First-principles data

r2SCAN+U shifted to the HSE06 gap run on Ba3V4(PO4)6 (P21) finished: energy at which direct absorption first reaches 1 per micrometre = 3.23 eV, calculated absorption onset energy minus bandgap = 0.14 eV, energy at which direct absorption first reaches 10 per micrometre = 5.34 eV, α_dir(589 nm) = 0.00 per μm, theoretical maximum power conversion efficiency of a 0.5 μm thick solar cell from direct absorption = 2.6 %
r²SCAN run on K3TlF4 (I4/mmm) finished: r²SCAN bandgap excluding SOC = 4.43 eV